Computed values

formula & symmetry & system & functional & remark & result & experiment \\
\hline
strontium iron niobium oxide Sr2FeNbO6 & P21/c, no. 14 & (010) slab, 5.6 Å thick layer & HSE06 hybrid DFT & not the ground state & computed band gap 3.08 eV & bulk Sr2FeNbO6 (cubic double perovskite, Fm-3m): band gap 2.06 eV \\
ordered CuS0.5Te0.5 & I-42d, no. 122 & (110) slab, 7.7 Å thick layer & BEEF-vdW & - & work function 5.53 eV & - \\
Ga6AsSb5 & C2 & Zn substituting for Ga (next to 4 Sb), 1 in 24 & DFT (PBEsol) & - & lattice constant a 6.030 Å; lattice constant b 18.07 Å; lattice constant c 6.027 Å; mean distance from the doped site to its 4 nearest neighbours 2.587 Å; change in volume per atom -0.717 % & - \\
zinc titanium fluoride ZnTiF6 & R-3, no. 148 & (11-20) slab, 13.3 Å thick layer & HSE06 hybrid DFT & - & computed smallest direct gap 4.081 eV & - \\